First-principles data

crystal  symmetry  case  functional  remark  result
clean (110) surface of RuAl  -  surface Ru atom (bonded to 6 Al and 4 Ru, and to Cl and Hf of the adsorbate; 0.2 Å above the adsorbate-free surface's top heavy atom) beside reacted HfCl4 (split into Cl3Hf (on Al and Ru) and Cl (on Al and Ru)), areal coverage of 1.00 per square nanometer  r²SCAN on r²SCAN+rVV10 geometries  other products may be lower  ground-state partial charge on Ru from Bader analysis -1.60 e; QTAIM charge of Ru in the presence of the core hole, including the hole's charge -1.44 e
Ru(0001), with a quarter layer of O in hcp hollows (2×2)  -  surface Ru atom (bonded to 9 Ru, and to N of the adsorbate; 1.1 Å below the adsorbate-free surface's top heavy atom; one of 2 alike) beside reacted Sn(NMe2)4 (split into C6H18N3Sn (on Ru) and C2H6N (on Ru)), coverage 0.99 per nm²  r²SCAN on r²SCAN+rVV10 geometries  other products may be lower  ground-state partial charge on Ru from Bader analysis 0.15 e; QTAIM charge of Ru in the presence of the core hole, including the hole's charge -0.15 e; range (max − min) of Ru 3d5/2 shifts over like atoms in the initial-state approximation 0.28 eV
an extra Ru atom in phosphosilicate glass with one P to eight Si  -  charge +3, mean over cells' lowest sites  r2SCAN meta-GGA  the glass is a bond-switching model  net atomic charge of Ru from Bader analysis 1.66 e; N↑ − N↓ 3 μB
zirconium diboride  P6/mmm  vacancy-mediated ruthenium diffusion, substituting for Zr, as a complex with a vacant Zr site  r2SCAN meta-GGA  -  q_Bader(Ru) at the transition state -0.08 e; local magnetic moment on Ru in the transition state 0.15 μB; relaxation volume ΔV_rel at the transition state -1.7 Å³; closest Ru-B contact in the saddle-point configuration 2.30 Å; closest Ru-Zr contact in the saddle-point configuration 2.61 Å
Mo(110), with half a layer of O in threefold hollows (2×1)  -  Ru atom (bonded to 8 C) of intact adsorbed RuCpEt(CO)2, coverage 0.89 per nm²  r²SCAN on r²SCAN+rVV10 geometries  -  ground-state partial charge on Ru from Bader analysis 0.75 e; QTAIM charge of Ru in the presence of the core hole, including the hole's charge 0.35 e; adsorbate Bader electron gain in the core-hole state (overstates charge transfer) 0.93
interstitial Ru in fluorinated silica glass (SiOF) containing 7% F  -  q = +1 e, averaged over the simulation cells  r2SCAN meta-GGA  the glass is a bond-switching model  Bader atomic charge of Ru at the TS of the hop 0.81 e; M_tot at the migration TS 3 μB; nearest-neighbor distance of Ru at the transition state of migration 2.28 Å; network deformation energy of the glass in the activated state of the diffusion hop 0.51 eV
interstitial Ru in amorphous Si4O5N2  -  q = 0 e, averaged over the simulation cells  r2SCAN meta-GGA  a learned potential made the glass  Bader atomic charge of Ru at the TS of the hop 0.18 e; M_tot at the migration TS 2 μB; nearest-neighbor distance of Ru at the transition state of migration 2.29 Å; network deformation energy of the glass in the activated state of the diffusion hop 0.49 eV
an extra Ru atom in amorphous Hf2Si2O5N2  -  charge 0, mean over cells  r2SCAN meta-GGA  a learned potential made the glass  Ru Bader charge, initial configuration of migration 0.24 e; total magnetisation at the starting point of the migration path 0 μB; nearest-neighbor distance of Ru in the initial state of migration 2.09 Å; E_strain(IS) of the amorphous host, migration 1.92 eV
bare α-Al2O3(0001)  -  Ru atom (bonded to 10 C, and to Al of the surface) of intact adsorbed RuCp2, coverage 0.73 per nm²  r²SCAN on r²SCAN+rVV10 geometries  -  ground-state partial charge on Ru from Bader analysis 0.35 e; QTAIM charge of Ru in the presence of the core hole, including the hole's charge 0.18 e; adsorbate Bader electron gain in the core-hole state (overstates charge transfer) 0.11
scandium trialuminide  Pm-3m  Ru on Sc's site at the antiphase boundary on (111), displacement vector 1/2[1-10]  r²SCAN (VASP)  -  Bader charge of Ru at the site nearest the fault plane -2.8 e; d_min(Ru–Al) at the site closest to the fault plane 2.556 Å; off-center displacement of Ru at the site closest to the fault plane 0.26 Å; Bader charge of Ru far from the fault -2.8 e; smallest ruthenium–aluminum separation well away from the fault 2.517 Å; off-site shift Δr(Ru) at a site remote from the fault 0.48 Å
interstitial Ru in amorphous Ru80P20  -  geometry-optimized from the largest cavities, site average  r2SCAN meta-GGA  a learned potential made the glass  Bader partial charge of ruthenium at the transition state of the lowest-activation-energy hop 0.05 e; Bader atomic volume of Ru at the saddle point of the lowest-barrier jump 14.0 Å³; magnetic moment on Ru at the transition state for the lowest-energy-barrier hop 0.0 μB; nearest-neighbor distance of Ru at the saddle point of the lowest-barrier hop 2.29 Å
bare (010) surface of NiSi (space group Pnma, b < a and b < c)  -  Ru atom (bonded to 4 O, and to Ni of the surface) of intact adsorbed RuO4, areal coverage of 0.89 per square nanometer  r²SCAN on r²SCAN+rVV10 geometries  the thin slab distorts; the surface is metastable, as it has a lower form; partly dissociated, with a bond stretched by over 18%; at best metastable, as a reacted form is lower  ground-state partial charge on Ru from Bader analysis 1.24 e; QTAIM charge of Ru in the presence of the core hole, including the hole's charge 0.84 e; site-resolved Ru spin moment in the electronic ground state -0.77 μB; local spin moment of Ru in the presence of the core hole 0.00 μB; adsorbate Bader electron gain in the core-hole state (overstates charge transfer) 1.16
one Ru atom on a free-standing trigonal-prismatic (1H) WS2 monolayer lacking one S atom in the upper face and the S atom directly beneath it  -  at its final position after adsorption  r²SCAN+rVV10  -  net atomic charge of Ru from Bader analysis 0.07 e; Hirshfeld magnetic moment of Ru 1.82 μB; N↑ − N↓ 2 μB; nearest-neighbour Ru–W distance 2.60 Å
interstitial Ru in amorphous SiBCN containing 8% H  -  total cell charge +2, mean over cells of the lowest-energy site  r2SCAN meta-GGA  the glass is a bond-switching model; the guest binds to a flaw of the glass in some cells  net atomic charge of Ru from Bader analysis 0.34 e; N↑ − N↓ 0.7 μB
an extra Ru atom in organosilicate glass (SiCOH) with two methyl groups to three Si  -  charge +1, mean over cells  r2SCAN meta-GGA  the glass is a bond-switching model  Bader atomic charge of Ru at the TS of the hop 0.77 e; M_tot at the migration TS 3 μB; nearest-neighbor distance of Ru at the transition state of migration 2.05 Å; network deformation energy of the glass in the activated state of the diffusion hop 0.45 eV
gaseous ruthenium tetroxide (RuO4)  -  Ru atom (bonded to 4 O), isolated gas-phase molecule  r²SCAN on r²SCAN+rVV10 geometries  -  ground-state partial charge on Ru from Bader analysis 2.21 e; QTAIM charge of Ru in the presence of the core hole, including the hole's charge 1.74 e